Calculated properties

Crystal, Symmetry, System, Theory, Remark, Result
AlAs, F-43m, "S substituting for As at the As core of a 90° Shockley partial, Burgers vector 1/6⟨112⟩, line along ⟨110⟩, glide plane (111), core structure: glide set, with the double-period reconstruction, one defect per 16.1 Å of line", r2SCAN meta-GGA, "this method missed its lab check in Si; includes the potential of a charged line, which depends on the cell", "binding energy to the dislocation (positive if they attract, Fermi level at mid-gap, charge -1 at the core and +1 in the bulk) 1.09 eV; binding energy to the dislocation (positive if they attract, charge +1) 0.06 eV"
wurtzite GaN, -, "B_Ga-P_N complex, charge 0, Cs symmetry, local vibrational mode: the 4th highest of 7, mostly of atoms other than the defect's B, in a phonon gap", r2SCAN meta-GGA, -, "share of the mode's kinetic energy (on a P 1.96 Å from the defect's B) 0.45; share of the mode's kinetic energy (on an N 1.64 Å from the defect's B, the higher in share of 2 such) 0.12; share of the mode's kinetic energy (on an N 1.64 Å from the defect's B, the lower in share of 2 such) 0.12; share of the mode's kinetic energy (on the defect's B) 0.09; share of the mode's kinetic energy (on a nearby Ga, the higher in share of 2 such) 0.07; share of the mode's kinetic energy (on an N 1.65 Å from the defect's B) 0.05"
"Zr(NEtMe)4 adsorbed on hydroxylated rutile SnO2(110), with 4.7 terminal OH and 4.7 bridging OH per nm²", -, "coverage 0.58 per nm², intact", RPBE-D3//r²SCAN+rVV10, "not checked against measurements; the gap nearly closes, so it's sensitive to the cell and method; depends on the slab's thickness; at best metastable, as a reacted form is lower in r2SCAN+rVV10", adsorption energy (negative if bound) -1.17 eV
α-cristobalite SiO2(101) with 4.9 single silanols per nm², -, "gain peak (mostly the antisymmetric Si-O stretch of O bonded to two Si) in the infrared difference spectrum (after less before, reacting groups only, field normal to the surface, 20 cm-1 line width) of the step Si-O-H* + HfCl4 → Si-O-HfCl3* + HCl (earlier: SiCl4 binds at O-H and loses Cl as HCl, then H2O replaces the grafted group's Cl with OH, releasing HCl (three times)), 1.6 nm² cell", r²SCAN+rVV10, such values missed their lab check in r2SCAN+rVV10; the product may have lower forms, harmonic wavenumber 1176 cm-1
zinc blende GaSb, -, "V_Ga, net spin 2 μB at charge -1 and 1 μB at charge -2", DD-r²SCAN, the spin is unsure; depends on the cell's size, mass-weighted displacement ΔQ between the charge states (-1/-2) 2.23 amu^½ Å; largest displacement of an atom between the charge states (-1/-2) 0.08 Å
Zn2SnO4 (P4122) with 6.25% of the Zn sites occupied by Si (1.5×10²¹ cm⁻³), -, "periodic array of neutral dopants, site beside 4 O, at the undoped r2SCAN lattice, site symmetry 2, no spin-orbit coupling", TASK on r²SCAN geometries, "the same calculation in HSE06 missed its lab check; another form is close in energy, and other methods may prefer it", computed change in the band gap (undoped host with as many electrons in jellium) -0.104 eV; rise of the absorption edge (undoped host with as many electrons in jellium) 1.736 eV; optical effective mass (undoped host with as many electrons in jellium) 0.607 m_e; unscreened plasma energy (undoped host with as many electrons in jellium) 2.65 eV
α-Al2O3, R-3c, "Sn on Al's site, net spin 0 μB at charge +1 and 1 μB at charge 0", r2SCAN meta-GGA, one charge is never the lowest (negative U), mass-weighted displacement ΔQ between the charge states (+1/0) 2.55 amu^½ Å; largest displacement of an atom between the charge states (+1/0) 0.19 Å
monoclinic HfO2, -, "Cu_Hf, charge -2, 1 unpaired electron, Cu relaxed off the site, no free-carrier scattering, 1e20 defects/cm³, averaged over directions", HSE06 (partly with r²SCAN force constants) + T-matrix and Boltzmann transport, the same calculation in r2SCAN missed its lab check on dopants that give free carriers; the defect's scattering is probably a little low; leaves out scattering by the defect's spin or reorientation; the host's anharmonic force constants fit less well than usual, lattice thermal conductivity at 200 K 15.1 W/(m K); lattice thermal conductivity at 400 K 8.10 W/(m K); lattice thermal conductivity at 600 K 5.73 W/(m K)
"(Zn, W) co-doped anatase TiO2 (1 Zn_Ti + 1 W_Ti in 16 f.u.)", -, "lowest arrangement found, stress-free, space group Pmm2, the ideal anatase cell's axes a ≤ b", DFT (PBEsol), the same calculation in r2SCAN+rVV10 missed its lab check, soft-mode frequency along a 53 cm-1; soft-mode frequency along b 234 cm-1; soft-mode frequency along c 312 cm-1; soft-mode share of the ionic permittivity along a 0.16; soft-mode share of the ionic permittivity along b 0.63; soft-mode share of the ionic permittivity along c 0.37
beta-Si3N4, P63/m, "Cd on Si's site, charge 0, spin 1, about Cs symmetry, nucleus: N with 3 Si at 1.72 to 1.73 Å, 4.8 Å from the atom with the most spin, mean of 2 alike", r²SCAN on HSE06 geometries, in a test radical the isotropic part was over 25% off the all-electron value, isotropic ¹⁴N hyperfine coupling a 2.07 MHz; axial ¹⁴N hyperfine coupling b (A∥ = a + 2b) 1.72 MHz
reaction 2 Co(tmeda)Cl2(g) + 13 AlH3(N(CH3)3)(g) → Co2Al9(s) + 4 AlCl(g) + 13 N(CH3)3(g) + 4 C2H4(g) + 4 HCN(g) + 51/2 H2(g), -, tmeda: tetramethylethylenediamine, ωB97M(2) with measured sublimation enthalpies and rev-vdW-DF2's formation energy of the solid, the same calculation in ωB97M-V missed its lab check, reaction enthalpy at 298 K 11.58 eV
free-standing (101) slab of monoclinic (P21/c) ZrO2 with 3 cation layers, -, bare, r²SCAN+rVV10, not checked against measurements; it may have no barrier to the lower form; only metastable, energy above the lowest structure found for this film 645 meV per cation
a-InGaZnO (In:Ga:Zn = 2:1:3), -, "O atom (bonded to 2 In and 2 Zn; 2.79 Å from the defect) at an O vacancy (charge +2; the missing O was bonded to 2 Ga and 2 Zn; nearest metals Ga at 1.9 Å, Zn at 2.4 Å, Ga at 2.4 Å, Zn at 2.5 Å and Zn at 3.6 Å)", HSE06 on r²SCAN geometries, "such values missed their lab check; a learned potential made the glass; includes a lasting rearrangement of the glass; the sign means little, as η is near 1", quadrupole coupling C_Q of ¹⁷O 1.65 MHz
gaseous InMe2(CH2tBu), -, name: dimethyl(neopentyl)indium, G0W0@ωB97X-D3(BJ)//ωB97X-D3(BJ), not checked against measurements, "binding energy of occupied level 2 (counted from the highest, with levels of like energy grouped) 9.1 eV; binding energy of occupied level 3 (counted from the highest, with levels of like energy grouped) 11.4 eV; binding energy of occupied level 4 (counted from the highest, with levels of like energy grouped) 11.8 eV; binding energy of occupied level 5 (counted from the highest, with levels of like energy grouped) 12.7 eV; binding energy of occupied level 6 (counted from the highest, with levels of like energy grouped) 12.9 eV; binding energy of occupied level 7 (counted from the highest, with levels of like energy grouped) 13.5 eV"
bare 4H-SiC(11-20) surface, -, "etch step F2(g) → F (on 1 C) + F (on 1 Si) (F2 breaking its F-F bond), 1.07 nm² cell", r²SCAN+rVV10, not checked against measurements; no saddle was found, activation barrier (from the start of the path) 0.00 eV
Mo, Im-3m, "ordered alloy with lead at a site fraction x = 1/16 on the molybdenum sublattice, neutral Mo15Pb cell of symmetry Pm-3m, in tension along [100], other stresses relaxed", DFT (PBEsol), -, true tensile stress (at 1% tensile strain) 2.95 GPa; true tensile stress (at 2.5% tensile strain) 7.04 GPa; true tensile stress (at 5% tensile strain) 13.0 GPa; true tensile stress (at 7.5% tensile strain) 17.5 GPa; true tensile stress (at 10% tensile strain) 20.2 GPa; true tensile stress (at 12.5% tensile strain) 20.8 GPa
reaction Cu(Me-amd)* → Cu(CH3NC(CH3)NCH2)* + H* on Al-terminated θ-CuAl2(001) precovered with 16.4 H per nm², -, "1.46 nm² cell, Me-amd: N,N'-dimethylacetamidinate", harmonic transition-state theory on RPBE//rev-vdW-DF2, "the barrier may be too high, as the path starts above the reactants' lowest state; the surface itself rearranges; the layer rearranges into a higher form than its reference, and a lower one may exist; the search may have missed a lower arrangement of the layer; may include a further rebuilding of the surface; may be too fast, as any rise to the separated fragments isn't counted", "log10 of the reaction probability per collision from the gas (300 °C, if the layer doesn't block it) -3.8"
zinc blende GaP, -, "Hf_Ga, charge 0, spin 1/2, about D2 symmetry, nucleus: P with 4 Ga at 2.35 to 2.36 Å, 5.99 Å from the atom with the most spin, mean of 4 alike", DD-PBE0 on HSE06 geometries, the isotropic part lacks core polarization, isotropic ³¹P hyperfine coupling a 15.0 MHz; axial ³¹P hyperfine coupling b (A∥ = a + 2b) 1.65 MHz
Ga3AlP4, P-43m, "Ni_Al, an ordered alloy", HSE06 hybrid DFT, this method missed its lab check, highest stable charge 0.00 e; lowest stable charge -2 e
clean Pd(111) surface, -, "C atom (bonded to 3 H and C; one of 2 alike) of intact adsorbed iPrOH, coverage 0.95 per nm²", RPBE ΔSCF on r²SCAN+rVV10 geometries, -, "core-level C 1s binding energy (from the Fermi level, calibrated to one measured line) 284.31 eV"
"surface reaction Si2Cl6* → SiCl2SiCl3* + Cl* on CoSi (100), Co/Si-terminated, carrying 1.9 EtCp per nm² beforehand", -, 1.56 nm² cell, harmonic transition-state theory on RPBE//rev-vdW-DF2, "may be too fast, as any rise to the separated fragments isn't counted", "log10 of the reaction probability per collision from the gas (300 °C, if the layer doesn't block it) -11.9"
wurtzite AlN with As on 4.17% of the anion sites, -, "stress-free, Al48N46As2 cell, uniform polarization reversal through the layered hexagonal structure", r²SCAN+rVV10, -, volume per cation site (at the transition state) 20.40 Å³; c/a ratio (at the transition state) 1.281; computed band gap (at the transition state) 2.86 eV
Mn monomer on V(110), -, -, DFT (PBEsol), the same calculation in r2SCAN+rVV10 missed its lab check on metal adatoms; functionals disagree on its spin, adsorption energy from the free atom (negative if bound) -3.776 eV
a-In-Ga-O (cation ratio In:Ga = 1:2), -, "O atom (bonded to 2 In and 1 Ga at 1.89 to 2.17 Å), defect-free, quenched sample 6", r2SCAN meta-GGA, such values missed their lab check; a learned potential made the glass, quadrupole coupling C_Q of ¹⁷O 5.18 MHz; field-gradient asymmetry η 0.64
Sn substituting for Si at the (211) twin boundary in C11b WSi2, -, one solute atom per 0.85 nm², RPBE, not checked against measurements, Rice-Wang change in the work of separation per solute atom (negative if embrittling) (solute left where the cleavage finds it) -0.60 eV
gaseous ZnCl(dmae), -, name: chloro(2-dimethylaminoethoxo)zinc, G0W0@ωB97X-D3(BJ)//ωB97X-D3(BJ), not checked against measurements, "binding energy of occupied level 2 (counted from the highest, with levels of like energy grouped) 9.8 eV; binding energy of occupied level 3 (counted from the highest, with levels of like energy grouped) 10.6 eV; binding energy of occupied level 4 (counted from the highest, with levels of like energy grouped) 10.9 eV; binding energy of occupied level 5 (counted from the highest, with levels of like energy grouped) 11.0 eV; binding energy of occupied level 6 (counted from the highest, with levels of like energy grouped) 12.3 eV; binding energy of occupied level 7 (counted from the highest, with levels of like energy grouped) 13.3 eV"
a-In-Zn-O (cation ratio In:Zn = 5:1), -, "O atom (bonded to 4 In; 3.06 Å from the defect) at an O vacancy (charge +2; the missing O was bonded to 3 In; nearest metals In at 2.3 Å, In at 2.5 Å, In at 2.8 Å, In at 3.2 Å and In at 3.2 Å)", r2SCAN meta-GGA, "such values missed their lab check; a learned potential made the glass; the sign means little, as η is near 1", quadrupole coupling C_Q of ¹⁷O 2.26 MHz; field-gradient asymmetry η 0.99
gas-phase abstraction Cu(Me-amd) + O → Cu(CH3NC(CH3)NCH2) + OH, -, "Me-amd: N,N'-dimethylacetamidinate", transition-state theory with Eckart tunneling on ωB97M-V//ωB97X-D3(BJ), "not checked against measurements; in ωB97M-V at 300 °C it's limited by collisions, so only an upper bound; overstated, as the saddle lies below the reactants; the pair may be trapped as a complex", "log10 of the rate constant in cm³ molecule⁻¹ s⁻¹ (100 °C, high-pressure limit) -9.2; log10 of the rate constant in cm³ molecule⁻¹ s⁻¹ (200 °C, high-pressure limit) -9.2; log10 of the rate constant in cm³ molecule⁻¹ s⁻¹ (300 °C, high-pressure limit) -9.1; log10 of the rate constant in cm³ molecule⁻¹ s⁻¹ (400 °C, high-pressure limit) -9.1"
w-AlN, -, "Si_Al-V_N complex, charge -3, spin 1/2, about Cs symmetry, nucleus: N with 4 Al at 1.88 to 1.93 Å, 3.8 Å from the atom with the most spin, mean of 2 alike", HSE06 hybrid DFT, -, isotropic ¹⁴N hyperfine coupling a 11.1 MHz; axial ¹⁴N hyperfine coupling b (A∥ = a + 2b) 1.56 MHz; quadrupole coupling eQVzz/h of ¹⁴N 0.07 MHz; net spin on the atom (in its Voronoi cell) 0.034 electrons; net s spin on the atom (in its PAW sphere) 0.004 electrons; net p spin on the atom (in its PAW sphere) 0.019 electrons
a-InGaZnO (In:Ga:Zn = 2:3:1), -, "O atom (bonded to 2 In, 1 Ga and 1 Zn; 2.88 Å from the defect) at an O vacancy (charge 0; the missing O was bonded to 1 In and 2 Ga; nearest metals Ga at 1.6 Å, In at 1.7 Å, Ga at 2.2 Å, Zn at 2.9 Å and In at 3.1 Å)", r2SCAN meta-GGA, not checked against measurements; a learned potential made the glass; with the core hole its sign may differ, initial-state O 1s binding-energy shift (relative to its element's mean in the defect-free film) -0.14 eV; initial-state O 1s binding-energy shift (relative to the same atom without the defect) 0.02 eV
a-In-Ga-O (cation ratio In:Ga = 1:1), -, "Ga atom (with a share of the trapped electrons; neighbours O at 1.88, 1.93, 2.01 and 2.31 Å; nearest metal Ga at 2.45 Å; 2.81 Å from the defect) at an O vacancy holding one H (charge -1; as H on metal; the missing O was bonded to 2 In and 2 Ga; nearest metals Ga at 2.3 Å, In at 2.3 Å, Ga at 2.5 Å, In at 2.7 Å and Ga at 2.8 Å)", r2SCAN meta-GGA, "such values missed their lab check; a learned potential made the glass; it may ionize in a larger cell; metals trap two of the electrons, and in HSE06 such forms are almost never as stable as charge +1; the sign means little, as η is near 1", quadrupole coupling C_Q of ⁷¹Ga -21.9 MHz; field-gradient asymmetry η 0.93
zinc blende ZnS, -, "N_S, net spin 1 μB at charge 0 and 0 μB at charge -1", DD-r²SCAN, such values missed their lab check, "relaxation energy (charge -1, from the geometry of charge 0) 1.93 eV"